Simulation summary

ωB97M-V//r2SCAN+rVV10 run on β-ZrF4 (100) surface, reaction ZrCl2* + 2 F* → Zr vacancy + ZrF2Cl2(g) at a top Zr atom (originally bonded to 6 F), 1.54 nm² cell (remark: not checked against measurements) finished: E_des of the etch product = 3.34 eV
ωB97M-V//r2SCAN+rVV10 run on F-terminated bixbyite In2O3(111) (3.4 F nm⁻²), reaction InCl* + 2 F* → In vacancy + InF2Cl(g) at a top In atom (originally bonded to 3 O and 3 F), 1.78 nm² cell (remark: not checked against measurements) finished: E_des of the etch product = 6.43 eV
ωB97M-V//r2SCAN+rVV10 run on fluorinated α-Al2O3(0001) with 15.3 F/nm², reaction Al(HCOO)2* + F* → Al vacancy + AlF(HCOO)2(g) at a top Al atom (originally bonded to 3 O and 3 F), 1.37 nm² cell (remark: not checked against measurements) finished: E_des of the etch product = 3.32 eV
r2SCAN+rVV10 run on amorphous HfO2 with 6.7 F/nm², reaction HfCl2* + 2 F* → Hf vacancy + HfF2Cl2(g) at a top Hf atom (originally bonded to 5 F and 1 O), 1.19 nm² cell (remark: not checked against measurements; a state may be metastable; one patch of a glass that a learned potential made; the surface is metastable, as it has a lower form) finished: E_des of the etch product = 4.21 eV